First-principles data

- RbNiFeF6 (space group #47): r2SCAN linear response, mean field mean-field Néel temperature by linear response 450 K
- VTcI6 (space group Fdd2), transition: Néel: r2SCAN linear response mean-field Néel temperature by linear response 457 K